Computed values

Calculations on the (110) surface of NiRe2O8 (C2/m) (ending in half a plane of O over half a plane of O and Re, from the bulk band edges) with r2SCAN+U+rVV10 yield an ionization potential (IP) of 9.08 eV.